Calculated properties

tetragonal AlRe2 (I4/mmm, #139) by BLYP => volume 15.0 Å3/atom
LiRu2B2 (P4/mbm) by hybrid DFT (HSE06) => volume 9.4 Å3/atom